First-principles data

r²SCAN run on Ga3FeLa2 in P63/mmc, #194 finished: volume = 21 Å³/atom
r²SCAN run on NpMnNa2Se4 in P2/m, #10 finished: volume = 24 Å³/atom
r²SCAN run on Ta3Nb3Au in P-1 finished: volume = 18 Å³/atom
r²SCAN run on Tl5Ca3 in Cmcm, #63 finished: volume = 29 Å³/atom
r2SCAN+rVV10 run on RbN2H6Br in C2/c, #15 finished: volume = 13 Å³/atom
r²SCAN run on Mn2FeGe in F-43m finished: volume = 13 Å³/atom
r²SCAN run on Al2Sr3Si4 in C2/m, #12 finished: volume = 24 Å³/atom
r²SCAN run on Zn2Au4MgBa in R-3m, #166 finished: volume = 21 Å³/atom
r²SCAN run on MnAl2 in Cmcm finished: volume = 14 Å³/atom
r2SCAN+U+rVV10 run on Fe2TlCsI8 in P-3, #147 finished: volume = 44 Å³/atom
r²SCAN run on Hf3Ge2P in Immm finished: volume = 19 Å³/atom
r2SCAN+rVV10 run on Cs2AgNdI6 in P-3m1 finished: volume = 43 Å³/atom